Simulation summary

| formula | space group | theory | energy above the hull (EAH) [meV/atom] | ρ [g/cm³] |
|---|---|---|---|---|
| Br4 Co1 K2 | P21/m | r²SCAN+U+rVV10 | 0.0 | 3.38 |